| Crystal | System | Theory | Remark | Isotropic ²⁷Al hyperfine coupling a [MHz] | Axial ²⁷Al hyperfine coupling b (A∥ = a + 2b) [MHz] |
|---|---|---|---|---|---|
| wurtzite aluminum nitride | pair made of lithium on the aluminum site and magnesium on the aluminum site, charge 0, spin 3/2, about Cs symmetry, nucleus: Al with 4 N at 1.86 to 1.89 Å, 1.86 Å from the atom with the most spin, mean of 2 alike | PBEsol on HSE06 geometries | the isotropic part lacks core polarization | -7.82 | 0.55 |